DFT results

## Na3Li3In2F12 (Ia-3d)
r2SCAN results
wavenumber of the most intense infrared band: 480 cm-1
I_IR of the strongest band: 1886 km/mol
total integrated IR intensity: 4234 km/mol
maximum polar LO phonon wavenumber: 597 cm-1

## MnFeS2 (P-4m2)
r2SCAN+U+rVV10 and HSE06 results
optical dielectric constant: 6.45
ionic part of the relative permittivity: 3.74
real part of the refractive index: 2.54
birefringence Δn: 0.343
electronic zero-frequency reflectivity R(0): 0.189
electronic part of the polarisability (α_el): 12.0 Å³ per formula unit

## Co3MnSe4 (P-43m)
r2SCAN+U and PBEsol+U results
remark: signs depend on the cell's orientation
piezoelectric strain constant d14: -10.5 pC/N

## Y6Al2SiS14 (P3), at 300 K
r2SCAN results
third-order force as a percentage of the second-order force for classical thermal displacements: 16
percent 4-phonon contribution to τ⁻¹ of heat-carrying phonons: 6
percent of lattice heat conduction due to interband phonon tunneling: 15

## Li7TaO6 (R3), O 1s core level, reference: IrO2, in space group 136
r2SCAN results
electron binding energy with the valence band edge E_v taken as zero: 527.93 eV
core-level binding energy shift: -2.07 eV
initial-state CLS: -4.13 eV
screening correction to the initial-state core-level shift: 2.06 eV

## LaPdScSe3 (P2_1/m)
r2SCAN + SOC results
remark: The undoped crystal's own electrons and holes change the coefficient by 10 μV/K or more up to 10²⁰ per cm³ at 300 K, up to 10²⁰ at 600 K and up to 10²⁰ at 900 K, and the second set's often at heavier doping and lower temperature too. Those values, of which some even have their sign reversed, hang on the overlap, and on giving electrons and holes the same relaxation time. r2SCAN can close a real gap. HSE06 gives these bands a gap of 0.21 eV
Seebeck coefficient at zero doping and 300 K with 1/τ(E) ∝ DOS(E): -50 μV K⁻¹
Seebeck coefficient at zero doping and 600 K with 1/τ(E) ∝ DOS(E): -65 μV K⁻¹
Seebeck coefficient at zero doping and 900 K with 1/τ(E) ∝ DOS(E): -70 μV K⁻¹

## Mg6CoMnO8 (P4/mmm)
HSE06 results
optical dielectric constant: 3.46
real part of the refractive index: 1.86
birefringence Δn: 0.013
electronic zero-frequency reflectivity R(0): 0.091
electronic part of the polarisability (α_el): 16.5 Å³ per formula unit

## orthorhombic Sr2ScGaO5, at 300 K
r2SCAN results
median free path of the heat carriers: 31 nm
median velocity of the phonons responsible for heat conduction: 3.0 km s⁻¹
median relaxation time τ of the heat carriers: 8.1 ps

## Lu2Si2O7 (P21/c), electrons
r2SCAN + SOC results
Seebeck coefficient α for a doping density of 1e+18/cm³ at 600 K: -487 μV K⁻¹
Seebeck coefficient α for a doping density of 1e+19/cm³ at 600 K: -292 μV K⁻¹
Seebeck coefficient α for a doping density of 1e+20/cm³ at 600 K: -120 μV K⁻¹

## alpha-cristobalite SiO2 (P4_12_12)
r2SCAN results
remark: signs depend on the cell's orientation
r41^ion: 0.04 pm/V

## AgAlSiS4 (I-4)
r2SCAN results
ordinary refractive index: 2.229
refractive index for light polarized along the c axis: 2.214

## SnGeO3 (C2/c), at 300 K
r2SCAN results
lattice thermal conductivity: 2.9 W/(m K)
lattice contribution to thermal conductivity in the isotopically pure limit: 2.9 W/(m K)
lattice thermal conductivity of a polycrystal with 100 nm grains: 2.3 W/(m K)
thermal diffusivity α (lattice only): 1.3 mm²/s
constant-volume volumetric heat capacity ρc_v: 2.22 MJ/(m³ K)
mode-heat-capacity-weighted average anharmonic linewidth as a percentage of frequency: 4.6